DFT results

added Na atom in a-Ta39Al14N47, relaxed from the largest voids, mean over sites by r2SCAN (remark: a learned potential made the glass) -> Bader charge of Na (at rest) 0.81 e, Bader volume of Na (at rest) 6.8 Å³, magnetic moment of Na (at rest) 0 μB, distance from Na to its nearest atom (at rest) 2.25 Å